We ran DFT-r2SCAN on the (001) facet of YNbSi (P4/nmm) (d_slab = 15.4 Å) and found that its work function φ is 2.44 eV.
When Zr substituting for Ta (site 2 of 2) in TaNb3P4 (Cm) (1 in 4) is calculated with SCAN+rVV10 (remark: doubtful: it includes the strain energy of another functional's geometry), the ΔE_sub is -0.51 eV.